## ordered Cs₀.₂₅Rb₁.₇₅Te (space group Pm)
DFT-HSE06 results
remark: doubtful: it includes the strain energy of another functional's geometry
mixing energy relative to Cs₂Te and Rb₂Te in the Pnma structure: 9.222 meV per atom